First-principles data

TiCrAs in No. 189 by r²SCAN → highest magnetic moment on any atom 2.55 μ_B, J_s 0.55 T, absolute spin polarisation at the Fermi level 51 %, magnetic energy difference ΔE = E_other − E_FM (lowest-energy other order) 90 meV per magnetic atom